ZrSi5N8 (I-4), -0.8% uniaxial strain along [100]; PBE; volume 10.7 Å³ per atom